Simulation summary

crystal & space group & system & method & remark & result \\
\hline
gallium mononitride (GaN) & - & indium dopant on a gallium site complexed with a magnesium dopant on a gallium site (In$_\text{Ga}$–Mg$_\text{Ga}$), charge -1, atom: N with 2 Ga at 1.89 Å, 1 Mg at 2.02 Å and 1 In at 2.08 Å, 2.0 Å from the defect & DFT (r2SCAN) & - & QTAIM atomic charge of N in the ground state -1.70 e; change in N Bader charge relative to the perfect crystal -0.09 e \\
beta-gallium sesquioxide & C2/m & interstitial carbon atom (C$_\text{i}$) & DFT (r2SCAN) & - & distance between C and its nearest neighbor O in the -1 charge state 1.32 Å; distance between C and its nearest neighbor O in the -2 charge state 1.40 Å \\
bare InAs(110) & - & surface As atom (bonded to 3 In, and to W of the adsorbate; 0.4 Å below the adsorbate-free surface's top heavy atom) beside the adsorbed product of the step WF6 → WF5* + F*, coverage 0.64 per nm² & r²SCAN ΔSCF on r²SCAN+rVV10 geometries & its lab check passed, but had no case like this; the product may have lower forms; less sure, as electrons probably drifted into a level that the hole pulls down & As 3d5/2 chemical shift referenced to the substrate's own As 3d5/2 line 0.30 eV; final-state term of ΔE$_{B}$(As 3d5/2) relative to the substrate peak 0.20 eV \\
amorphous In-Ga-Zn oxide (In:Ga:Zn = 3:1:2) & - & O atom (neighbours Zn at 2.04 Å (which has 4 O), In at 2.07 Å (6 O), In at 2.24 Å (5 O), In at 2.29 Å (5 O); 2.71 Å from the defect) at an O vacancy (charge 0; the missing O was bonded to 3 In; nearest metals In at 1.3 Å, In at 1.9 Å, In at 2.6 Å, In at 3.6 Å and Zn at 3.8 Å), 1 eV broadening, energy scale calibrated to ZnO's measured peak & r²SCAN with a full core hole & not checked against measurements; a learned potential made the glass & O K-edge σ$_{abs}$ at peak 1 of 3 0.82 Mb; absolute height of the 2nd of 3 peaks in the oxygen K-edge absorption spectrum 0.88 Mb; maximum cross-section of the 3rd of 3 peaks in the O K-edge absorption spectrum 0.46 Mb \\
α-cristobalite SiO2(101) with 4.9 single silanols per nm² & - & band of the symmetric Si-Cl stretch of Cl bonded to Si (one mode per cell) at the reacting site after the step O-H* + Si(nPr)Cl3 → O-SiCl3* + C3H8, 1.6 nm² cell & DFT-PBEsol & not checked against measurements; the product may have lower forms; less sure, as it couples to atoms that were held & out-of-plane IR intensity per cell 18 km/mol \\
fluorinated bixbyite Y2O3(111), with 3.1 bridging F per nm² & - & surface O atom (bonded to H and 3 Y; 0.6 Å below the adsorbate-free surface's top heavy atom) beside reacted acetylacetone (enol) (split into C5H7O2 (on Y) and H (on O)), coverage 0.52 per nm² & HSE06 ΔSCF on r²SCAN+rVV10 geometries & its lab check passed, but had no case like this; other products may be lower & BE(O 1s) relative to E$_{vac}$ of the surface prior to adsorption (single-line experimental calibration) 536.42 eV; O 1s chemical shift referenced to the substrate's own O 1s line 2.50 eV \\
β-Si3N4(0001) with 6.0 OH and 6.0 NH per nm² & - & etch step (*N)2(*NH)SiF + HF(g) + NH3(g) → (*N)(*NH)SiF2 + *NH + NH3(g) (HF breaking the Si-N back bond (to *N), with NH3 as the proton's relay), 1.50 nm² cell & transition-state theory on HSE06-D3(BJ)//r²SCAN+rVV10 with a ωB97M-V cluster correction & r2SCAN+rVV10 missed its lab check on barriers; a proton is already shared or passed in the adsorbed state; the products lie above the transition state; the surface is metastable, as it has a lower form & log10 of the rate constant in s⁻¹ for passage from the adsorbed state through the TS at 25 °C -5.5; log10 of the rate constant in s⁻¹ for passage from the adsorbed state through the TS at 250 °C 2.6; log10 of the rate constant in s⁻¹ for passage from the adsorbed state through the TS at 600 °C 6.9 \\
freestanding (10$\bar{1}$0)-oriented film of wurtzite ZnO (P63mc, 6 cation layers thick) & - & 2×1, bare, 1 Mg for Zn per cell (34 Å²), dopants in the middle layers of the film & r²SCAN+rVV10 & not checked against measurements; the k-mesh can miss a band edge & ionization energy averaged over both surfaces 5.92 eV; EA (average of both surfaces) 4.75 eV; computed electronic band gap (counting any surface states) 1.17 eV \\
reaction (EtCp)* → cyclo[C(CHCH3)CHCHCHCH]* + H* on Ni/Si-terminated NiSi(010) (axes b < a < c) & - & - & rev-vdW-DF2 & this method missed its lab check & E$_{a}$ from the adsorbed reactant 0.74 eV \\
adsorbate-free amorphous HfO$_{2}$ & - & recoil ejection of O from the surface, outward normal impulse on the oxygen atom, bound to the surface via 3 hafnium neighbors and recessed 1.21 Å from the highest atom, recoil energy 11.13 eV, one trajectory in a 1.19 nm² cell at 0 K & r²SCAN molecular dynamics & a learned potential made the glass & force pulling the O atom back toward the surface at 59.83 fs 0.59 eV/Å; force pulling the O atom back toward the surface at 77.35 fs 0.37 eV/Å \\
amorphous ternary oxide containing indium and zinc in a mole ratio of 1 to 5 & - & In atom (bonded to 5 O; 3.75 Å from the defect) at an O vacancy (charge 0; the missing O was bonded to 4 Zn; nearest metals Zn at 1.6 Å, Zn at 1.7 Å, Zn at 1.8 Å, Zn at 2.0 Å and Zn at 3.4 Å) & HSE06 on r²SCAN geometries & such values missed their lab check, which had only other elements; a learned potential made the glass & ¹¹⁵In quadrupole coupling C_Q (eQV_zz/h) 252 MHz \\
gas-phase ion-pair formation e⁻ + ScH(tBu)2 → Sc(tBu)2⁺ (rearranged) + H⁻ + e⁻ & - & - & ωB97M-V//ωB97X-D3(BJ) & not checked against measurements & minimum energy thermochemically required for the reaction at 0 K 7.35 eV \\
orthorhombic titanium disilicide (TiSi$_{2}$) & Fddd & W randomly substituted for Ti, concentration 36% on the titanium sublattice, 11.9 per 100 sites overall, frozen ions, orientationally averaged & LDA + Kubo-Greenwood on PBEsol geometries & - & residual electrical resistivity 80.1 μΩ·cm; residual resistivity per unit defect concentration 6.7 μΩ cm per % of sites \\
amorphous In-Zn oxide (In:Zn = 1:2) & - & O atom (bonded to 4 Zn; 2.92 Å from the defect) at interstitial H (charge -1; as H on metal; nearest metals Zn at 1.6 Å, In at 2.2 Å, Zn at 2.4 Å, In at 3.1 Å and Zn at 3.1 Å) & DFT (r2SCAN) & not checked against measurements; a learned potential made the glass; usually not the lowest form at this charge; without the cell's charged background, about 0.2 eV higher per unit of positive charge; with the core hole its sign may differ & initial-state O 1s binding energy relative to the average for oxygen in the defect-free film 0.53 eV; initial-state O 1s core-level shift (CLS) from the same atom's binding energy in the pristine structure 0.05 eV \\
bare Ta(110) surface & - & Cl atom (bonded to 3 Ta of the surface; one of 2 alike) of reacted SiH2Cl2 (split into SiH (on Ta), H (on Ta) and 2 × Cl (on Ta)), θ = 0.81 nm⁻² & r²SCAN ΔSCF on r²SCAN+rVV10 geometries & its lab check passed, but had no case like this; other products may be lower & Cl 2p3/2 binding energy (referenced to the Fermi level, calibrated to one measured line) 199.48 eV \\
a-InGaZnO (In:Ga:Zn = 2:1:2) & - & Ga atom (bonded to 4 O at 1.83 to 1.88 Å), sample 7, generated by quenching, no defect introduced & r²SCAN with semicore states & such values missed their lab check; a learned potential made the glass & C_Q (e²qQ/h) of ⁷¹Ga 17.8 MHz \\